With GGA-PBEsol, we obtain for a N-for-O substitution (3-fold site) in PbCs$_2$O$_3$ (Cmcm) (8.33% N substitution) a total spin magnetic moment of the cell of 1 μB.
With TPSS, we obtain for a neutral W vacancy (next to 6 Se) in W2SSe3 (P3m1) (24-atom cell) (remark: doubtful: the moment doesn't fit the electron count, so bands are partly filled on this k-mesh) a total spin magnetic moment of the cell of 0.750 μB and a max. atomic spin moment m$_s$ of 0.084 μB.
With GGA-PBEsol, we obtain for a neutral C self-interstitial in 2H-carborundum (36-atom supercell) a total spin magnetic moment of the cell of 1.926 μB and a max. atomic spin moment m$_s$ of 0.318 μB.
With GGA-PBEsol, we obtain for a neutral Ge vacancy (site 2 of 2) in Ge$_3$Si$_3$N$_8$ (C2) (28-atom supercell) a total spin magnetic moment of the cell of 4 μB and a max. atomic spin moment m$_s$ of 0.434 μB.
Calculations on a S-for-As substitution (site 3 of 5) in Al$_8$P$_3$As$_5$ (Cm) (substituted fraction x = 1/10) with GGA-PBEsol (remark: doubtful) yield a total spin magnetic moment of the cell of 0.000 μB and a max. atomic spin moment m$_s$ of 0.000 μB.
Calculations on Ti substituting for Al in α-Al2O3 (R-3c) (1 in 16) with GGA-PBE yield a total spin magnetic moment of the cell of 0.999 μB and a max. atomic spin moment m$_s$ of 0.865 μB.
With GGA-PBEsol, we obtain for a C-for-N substitution (site 1 of 7) in In$_3$Sc$_2$Y$_2$N$_7$ (Imm2) (14.3% C substitution) (remark: doubtful) a total spin magnetic moment of the cell of 0.305 μB and a max. atomic spin moment m$_s$ of 0.123 μB.
With LDA, we obtain for a neutral O vacancy (site 1 of 3) in ditantalum pentoxide (Cmmm) (28-atom supercell) (remark: doubtful: the moment doesn't fit the electron count, so bands are partly filled on this k-mesh) a total spin magnetic moment of the cell of 1.183 μB and a max. atomic spin moment m$_s$ of 0.103 μB.
Calculations on a neutral Zn vacancy (site 1 of 2) in Zn$_2$MgO$_3$ (P6$_3$mc) (48-atom supercell) with BLYP yield a total spin magnetic moment of the cell of 1.96 μB and a max. atomic spin moment m$_s$ of 0.458 μB.
Calculations on a Cl-for-Te substitution in a sheet of Sb$_2$Se$_2$Te (biaxial ε$_∥$ = +1.5%, doping level 1 in 7) with GGA-PBE (remark: doubtful) yield a total spin magnetic moment of the cell of 0.286 μB and a max. atomic spin moment m$_s$ of 0.010 μB.
Calculations on a Cd-for-Al substitution in yttrium monoaluminate (R$\bar{3}$c) (12.5% Cd substitution) with GGA-PBE yield a total spin magnetic moment of the cell of 1 μB and a max. atomic spin moment m$_s$ of 0.109 μB.
With GGA-PBE, we obtain for a neutral Se vacancy in a sheet of HfSSe (36-atom supercell) (remark: doubtful) a total spin magnetic moment of the cell of 0.000 μB.
With PBEsol+U, we obtain for V substituting for Mo in wolframite-type MnMoO4 (P2/c) (1 in 4) (remark: doubtful) a total spin magnetic moment of the cell of 0.121 μB and a max. atomic spin moment m$_s$ of 4.149 μB.
Calculations on an In-for-Cd substitution in alpha-anhydrous cadmium sulfate (substituted fraction x = 1/4) with GGA-PBE (remark: doubtful) yield a total spin magnetic moment of the cell of 0.316 μB and a max. atomic spin moment m$_s$ of 0.142 μB.
With r²SCAN+rVV10, we obtain for a neutral In vacancy in Al$_2$GaInN$_4$ (P$\bar{4}$2m) (64-atom supercell) a total spin magnetic moment of the cell of 3 μB and a max. atomic spin moment m$_s$ of 0.504 μB.
With PBE+D3(BJ), we obtain for Pb substituting for Al (next to 3 P and 1 Sb) in Al2PSb (Pmm2) (1 in 12) (remark: doubtful) a total spin magnetic moment of the cell of 0.317 μB and a max. atomic spin moment m$_s$ of 0.068 μB.
With GGA-PBE, we obtain for a Zn-for-Co substitution in P2-sodium cobalt oxide (substituted fraction x = 1/8) (remark: doubtful) a total spin magnetic moment of the cell of 0.958 μB.
With GGA-PBEsol, we obtain for a neutral Ti self-interstitial in SnTiSe$_4$ (P3m1) (24-atom supercell) (remark: doubtful: the moment doesn't fit the electron count, so bands are partly filled on this k-mesh) a total spin magnetic moment of the cell of 1.314 μB and a max. atomic spin moment m$_s$ of 0.313 μB.
Calculations on a neutral N vacancy (site 1 of 4) in NbTaAl$_2$N$_4$O$_2$ (P1) (30-atom supercell) with r²SCAN yield a total spin magnetic moment of the cell of 1 μB and a max. atomic spin moment m$_s$ of 0.143 μB.
Calculations on a vanadium-for-Sn substitution in SnSe$_2$O$_6$ (Pa$\bar{3}$) (substituted fraction x = 1/4) with GGA-PBE yield a total spin magnetic moment of the cell of 0.999 μB and a max. atomic spin moment m$_s$ of 0.954 μB.
With MS2, we obtain for Sr substituting for K in KB3H3 (Fm-3m) (1 in 8) a total spin magnetic moment of the cell of 0.934 μB and a max. atomic spin moment m$_s$ of 0.132 μB.
With GGA-PBE, we obtain for a Ge-for-P substitution in Al$_5$PAs$_4$ (R3m) (substituted fraction x = 1/4) (remark: doubtful) a total spin magnetic moment of the cell of 0.487 μB and a max. atomic spin moment m$_s$ of 0.067 μB.
With HSE, we obtain for a neutral O vacancy (next to 1 Mo) in MoWO$_6$ (P4mm) (32-atom supercell) (remark: doubtful) a total spin magnetic moment of the cell of 0.500 μB and a max. atomic spin moment m$_s$ of 0.100 μB.
Calculations on Sb substituting for S (4-fold site) in CdBiS2Br (C2/m) (1 in 12) with LDA (remark: doubtful: the moment doesn't fit the electron count, so bands are partly filled on this k-mesh) yield a total spin magnetic moment of the cell of 0.588 μB and a max. atomic spin moment m$_s$ of 0.112 μB.